First-principles data

| Formula | Symmetry | Case | Method | Remark | Enthalpy relative to the P4/mmm phase [meV per atom] |
|---|---|---|---|---|---|
| NaLaSn2O6 | Fm-3m | at 12 gigapascals | PBEsol+SOC | doubtful: it includes the strain energy of another functional's geometry | 71.85 |
| L12 CoPd3 | - | at 4 gigapascals | WC | doubtful: it includes the strain energy of another functional's geometry | -68.13 |
| Mg2ZrTiO6 | P4/mmm | at 5 GPa, started as Cmmm | DFT-PBEsol | - | 0.000 |